First-principles data

r2SCAN gives C2 Sc5 (C2/m, No. 12) an enthalpy of formation of -0.5 eV atom⁻¹.
r2SCAN predicts that Ge5 Sc2 (P4̄m2, No. 115) has a total magnetic moment per atom of 0.0 μB per atom.